DFT results

At the r²SCAN on r²SCAN+rVV10 geometries level, a surface Si atom (bonded to 3 Si, and to N of the adsorbate; 0.4 Å below the adsorbate-free surface's top heavy atom) beside the adsorbed product of the step Hf(NEtMe)4 → Hf(NEtMe)3* + NEtMe* on bare Si(100) p(2×2) surface with tilted dimers (θ = 0.85 nm⁻²) (remark: the product may have lower forms) shows a net Bader charge of the silicon atom in the ground state of 0.30 e and a Bader charge of Si with the core hole (hole charge included) of -0.53 e.

According to r²SCAN on r²SCAN+rVV10 geometries, a surface Si atom (bonded to 3 Si and 4 Ti, and to Ru of the adsorbate; 0.7 Å below the adsorbate-free surface's top heavy atom) beside intact adsorbed RuO4 on pristine (001) facet of C54-type TiSi2 (θ = 0.64 nm⁻²) (remark: the thin slab distorts; the surface is metastable, as it has a lower form; partly dissociated, with a bond stretched by over 18%; at best metastable, as a reacted form is lower; a bond of the surface opens) has a net Bader charge of the silicon atom in the ground state of -0.26 e and a Bader charge of Si with the core hole (hole charge included) of -1.48 e.

According to r²SCAN, a H_i-O_i pair in 4H-silicon carbide in P6_3mc, hexagonal (4H, q = -1) has a Bader atomic charge at a single Si site (distance to defect centre: 2.9 Å) of 2.73 e, an average partial charge from Bader analysis of 2 carbon atoms 3.2 Å away from the defect center of -2.71 e, a Bader atomic charge at a single C site (distance to defect centre: 3.4 Å) of -2.72 e, an average partial charge from Bader analysis of 2 silicon atoms 3.6 Å away from the defect center of 2.75 e, a Bader atomic charge at a single Si site (distance to defect centre: 3.8 Å) of 2.73 e and a Bader atomic charge at a single C site (distance to defect centre: 4.5 Å) of -2.74 e.

According to r²SCAN, Si migration by the interstitial mechanism in Nb in Im-3m has a QB(Si, TS) from Bader charge analysis of -1.16 e, a local magnetic moment on Si in the transition state of 0.0 μ_B, a relaxation volume at the saddle point of 20.7 Å³ and a closest Si-Nb contact in the saddle-point configuration of 2.38 Å.

At the r²SCAN on r²SCAN+rVV10 geometries level, a Si atom (bonded to O and 3 C) of intact adsorbed SiMe3(OMe) on Rh(111) (clean surface) (θ = 1.01 nm⁻²) (remark: the hole is probably overscreened in this small cell) shows a Bader charge of Si with the core hole (hole charge included) of 2.19 e and an increase in the adsorbate's Bader electron population with the core hole (an overestimate of the charge transfer) of 0.35.

According to r²SCAN on r²SCAN+rVV10 geometries, a Si atom (bonded to 2 N and 2 C) of intact adsorbed SiMe2(NMe2)2 on Cu(111) (clean surface) (θ = 1.14 nm⁻²) (remark: the hole is probably overscreened in this small cell) has a Bader charge of Si with the core hole (hole charge included) of 2.35 e and an increase in the adsorbate's Bader electron population with the core hole (an overestimate of the charge transfer) of 0.43.

According to r²SCAN on r²SCAN+rVV10 geometries, a surface Si atom (bonded to 2 O and C, and to O of the adsorbate; 1.8 Å below the adsorbate-free surface's top heavy atom) beside reacted MeCHO (turned into C3H7O (with CH3 from the slab, on Si)) on CH3-terminated amorphous SiO2 (4.1 Si-CH3 nm⁻²) (θ = 0.69 nm⁻²) (remark: one small patch, and a learned potential made the glass; other products may be lower) has a net Bader charge of the silicon atom in the ground state of 3.12 e and a Bader charge of Si with the core hole (hole charge included) of 3.01 e.

At the r²SCAN on r²SCAN+rVV10 geometries level, a Si atom (in C6H19N2Si, which has no bond to the surface; bonded to 2 N and 2 C) of reacted SiMe2(NMe2)2 (turned into C6H19N2Si (with H from the slab, with no bond to the surface)) on hydroxylated anatase TiO2(001) slab with 4.7 terminally bound OH per nm² of surface (θ = 0.78 nm⁻²) (remark: the real surface's full reconstruction is left out; other products may be lower) shows a net Bader charge of the silicon atom in the ground state of 2.91 e, a Bader charge of Si with the core hole (hole charge included) of 2.34 e and an increase in the adsorbate's Bader electron population with the core hole (an overestimate of the charge transfer) of 0.07.

At the r²SCAN on r²SCAN+rVV10 geometries level, a Si atom (in C3H9Si; bonded to 3 C, and to N of the surface) of the adsorbed product of the step N-H* + SiMe3(NMe2) → N-SiMe3* + HNMe2 on TiN(111), with a full layer of NH in the places of the next N (coverage 1.08 per nm²) (remark: an idealized termination; the product may have lower forms; the hole is probably overscreened in this small cell) shows a Bader charge of Si with the core hole (hole charge included) of 2.23 e and an increase in the adsorbate's Bader electron population with the core hole (an overestimate of the charge transfer) of 0.58.

At the r²SCAN on r²SCAN+rVV10 geometries level, a surface Si atom (bonded to O and 2 Ge, and to O of the adsorbate; 1.1 Å below the adsorbate-free surface's top heavy atom) beside reacted MoO2Cl2 (split into Cl2MoO (on Ge and H) and O (on Ge and Si)) on Si0.5Ge0.5(100) slab with one Si-bound OH and one Ge-bound H per dimer, alternating between the two sides of the row (θ = 0.82 nm⁻²) (remark: one random arrangement of the alloy; other products may be lower) shows a net Bader charge of the silicon atom in the ground state of 1.86 e and a Bader charge of Si with the core hole (hole charge included) of 1.40 e.

At the r²SCAN (VASP) level, Si substituting for As at an extrinsic stacking fault (ESF) on (111) in GaAs (gallium arsenide) in F-43m, cubic (q = -1) shows a Bader charge of Si at the site nearest the fault plane of -0.1 e, a distance from Si on the site closest to the fault plane to its nearest Ga neighbor of 2.377 Å, a Si off-site displacement (site nearest the fault plane) of 0.00 Å, a Bader charge of Si far from the fault of -0.1 e, a smallest silicon–gallium separation well away from the fault of 2.376 Å and an off-center displacement of Si far from the fault of 0.00 Å.

According to r²SCAN on r²SCAN+rVV10 geometries, a Si atom (in C2H6Si; bonded to 2 C, and to 3 Mo of the surface) of the adsorbed product of the step SiMe3* → SiMe2* + Me* (earlier: SiMe3(NMe2) dissociates at its bond to NMe2) on Mo(110) (clean surface) (θ = 0.89 nm⁻²) (remark: the product may have lower forms) has a net Bader charge of the silicon atom in the ground state of 1.01 e, a Bader charge of Si with the core hole (hole charge included) of 0.25 e and an increase in the adsorbate's Bader electron population with the core hole (an overestimate of the charge transfer) of 1.16.

According to r²SCAN, a Si_Ti center in Ti2CN in I4_1/amd, tetragonal (ordered alloy) has a partial charge on silicon from Bader analysis of 2.90 e, a Si site moment, m(Si) of 0.0 μ_B, an Ω_rel of -3.1 Å³, a shortest Si-N interatomic distance of 2.01 Å and a shortest Si-C interatomic distance of 2.03 Å.

At the r²SCAN level, a Sn_Hf center in hafnon (hafnium silicate) (charge 0, atom: Si with 4 O at 1.62 to 1.63 Å, 3.6 Å from the defect) shows a net Bader charge on Si in the ground state of 3.19 e and a shift in the QTAIM atomic charge of Si from its value in the defect-free crystal of 0.00 e.

At the r²SCAN on r²SCAN+rVV10 geometries level, a Si atom (bonded to 2 N and 2 C) of intact adsorbed SiMe2(NMe2)2 on amorphous InGaZnO4 with 6.9 OH per nm² (coverage 0.86 per nm²) (remark: one small patch, and a learned potential made the glass; the surface is metastable, as it has a lower form; a bond of the surface opens) shows a net Bader charge of the silicon atom in the ground state of 2.90 e, a Bader charge of Si with the core hole (hole charge included) of 2.33 e and an increase in the adsorbate's Bader electron population with the core hole (an overestimate of the charge transfer) of 0.12.

At the r²SCAN on r²SCAN+rVV10 geometries level, a surface Si atom (bonded to 3 Co and 3 Si, and to Br of the adsorbate; level with the adsorbate-free surface's top heavy atom; one of 2 alike) beside reacted Br2 (split into 2 × Br (on Co and Si)) on bare CoSi2(111), ending in a Si-Co-Si trilayer (coverage 0.91 per nm²) (remark: other products may be lower) shows a net Bader charge of the silicon atom in the ground state of 0.83 e, a Bader charge of Si with the core hole (hole charge included) of -0.13 e and a spread of the Si 2p3/2 initial-state shifts across like atoms (highest minus lowest) of 0.10 eV.

At the r²SCAN level, a Si_N-V_N pair in β-silicon nitride (charge state -2, at the N site coordinated by 3 Si at 1.73–1.74 Å) shows a Bader atomic charge at a single Si site (distance to defect centre: 0.7 Å) of 0.90 e, a Bader atomic charge at a single Si site (distance to defect centre: 1.5 Å) of 1.04 e, a Bader atomic charge at a single Si site (distance to defect centre: 2.2 Å) of 1.80 e, a Bader atomic charge at a single Si site (distance to defect centre: 2.3 Å) of 1.86 e, a Bader atomic charge at a single Si site (distance to defect centre: 2.7 Å) of 1.78 e and a Bader atomic charge at a single N site (distance to defect centre: 2.7 Å) of -2.31 e.

According to r²SCAN, Si diffusing by the vacancy mechanism in Nb2N (diniobium nitride) in P-31m, trigonal (replacing niobium, with a niobium-site vacancy as its partner) has a Bader charge on Si in the most stable configuration of 0.15 e, a μ(Si) in the lowest-energy state of 0.0 μ_B, a defect relaxation volume in the ground state of -3.8 Å³ and a shortest Si-N distance in the lowest-energy state of 1.85 Å.

At the r²SCAN level, a F_O-V_Si pair in sinoite (disilicon dinitride oxide) (charge -3, atom: Si with 1 F at 1.58 Å and 3 N at 1.72 to 1.73 Å, 1.6 Å from the defect) shows a net Bader charge on Si in the ground state of 3.13 e and a shift in the QTAIM atomic charge of Si from its value in the defect-free crystal of 0.00 e.

At the r²SCAN on r²SCAN+rVV10 geometries level, a Si atom (in C5H16NSi2; bonded to N and 3 C) of reacted SiMe3(NHSiMe3) (split into C5H16NSi2 (on Ru) and CH3 (on Ru)) on Ru(0001) (clean surface) (θ = 0.99 nm⁻²) (remark: other products may be lower) shows a net Bader charge of the silicon atom in the ground state of 2.86 e, a Bader charge of Si with the core hole (hole charge included) of 2.12 e and an increase in the adsorbate's Bader electron population with the core hole (an overestimate of the charge transfer) of 0.56.

According to r²SCAN on r²SCAN+rVV10 geometries, a Si atom (in C3H7Cl2Si; bonded to C and 2 Cl, and to O of the surface) of reacted Si(nPr)Cl3 (split into C3H7Cl2Si (on O) and Cl (on Hf)) on a-HfO2 functionalized with OH at 6.7 groups/nm² (θ = 0.84 nm⁻²) (remark: one small patch, and a learned potential made the glass; other products may be lower) has a net Bader charge of the silicon atom in the ground state of 2.91 e, a Bader charge of Si with the core hole (hole charge included) of 2.35 e and an increase in the adsorbate's Bader electron population with the core hole (an overestimate of the charge transfer) of 0.27.

According to r²SCAN, Si diffusing by the vacancy mechanism in Ta2N (ditantalum nitride) in P-31m, trigonal (replacing tantalum, with a tantalum-site vacancy as its partner) has a QB(Si, TS) from Bader charge analysis of -0.13 e, a local magnetic moment on Si in the transition state of 0.0 μ_B, a relaxation volume at the saddle point of -1.9 Å³, a closest Si-N contact in the saddle-point configuration of 1.94 Å and a closest Si-Ta contact in the saddle-point configuration of 2.50 Å.

According to r²SCAN on r²SCAN+rVV10 geometries, a Si atom (in C3H9Si; bonded to 3 C, and to O of the surface) of the adsorbed product of the step O-H* + SiMe3(NMe2) → O-SiMe3* + HNMe2 on hydroxylated rutile SnO2(110), with 4.7 terminal OH and 4.7 bridging OH per nm² (θ = 0.78 nm⁻²) (remark: the product may have lower forms) has a net Bader charge of the silicon atom in the ground state of 2.90 e, a Bader charge of Si with the core hole (hole charge included) of 2.27 e and an increase in the adsorbate's Bader electron population with the core hole (an overestimate of the charge transfer) of 0.23.

At the r²SCAN level, Si diffusing by the vacancy mechanism in Ir (iridium) in Fm-3m, cubic (replacing iridium, with an iridium-site vacancy as its partner) shows a Bader charge on Si in the most stable configuration of 0.97 e, a μ(Si) in the lowest-energy state of 0.0 μ_B, a defect relaxation volume in the ground state of -6.8 Å³ and a shortest Si-Ir distance in the lowest-energy state of 2.59 Å.